Task: estimate the r²SCAN+D3(BJ)+SOC result for a sheet of HgTeCl (space group P-1) (number of layers: 4).
Answer: theoretical bandgap 1.03 eV

Q: What does TM give for a (110) film of Ta-V-Mo compound Ta4VMo (roughly 9 Å in thickness, outermost V sites occupied by Cr)?
A: The theoretical bandgap is 0.00 eV.

Q: What does DFT-r2SCAN give for the neutral La self-interstitial (La_i) in lanthanum platinum germanide La3Pt4Ge4 (space group Immm) (relative to the pure elements, supercell of 33 atoms)?
A: The energy of formation is 2.79 eV.

Task: estimate the DFT-PBEsol result for a (010) slab of InGaPSb (space group Cm) (8.5 Å thick film).
Answer: ionization energy 4.93 eV